Within TASK, interstitial O near the interface of Al2O3 on Si(001) (5.2 Å into the amorphous Al2O3 from interface 2, the lower (001) face of Si against Al2O3, bonded to 2 Al + 1 O at charge 0, bonded to 3 Al at charge -2) (remark: one site in one model; shallow levels aren't counted; its depth differs with its charge) is found to have a stable charge across the gap of Si of -2 e.
Within TASK, near-interface N_Si–H complex in SiO<sub>2</sub>/Si(001) model 2 (8.3 Å into the Si from interface 1) (remark: one site in one model; shallow levels aren't counted; the passivant doesn't stay bonded at the defect) is found to have a stable charge across the gap of Si of 0.00 e.
Within TASK, Si-site B complexed with H in the vicinity of the Si(001)–Si<sub>3</sub>N<sub>4</sub> interface (0.7 Å into the Si from interface 1) (remark: one site in one model; shallow levels aren't counted; includes a wider rearrangement of the stack) is found to have a stable charge across the gap of Si of 0.00 e.
interstitial O near the interfaces of the HfO<sub>2</sub>/SiO<sub>2</sub>/Si(110) structure (0.7 Å into the amorphous SiO2 from interface 1, the upper (110) face of Si against SiO2, bonded to 2 Si at charge 0, bonded to 2 Si at charge -2) was studied in HSE06 (remark: one site in one model; shallow levels aren't counted; the defect moves or rebonds away from this site), where its stable charge across the gap of Si equals 0.00 e.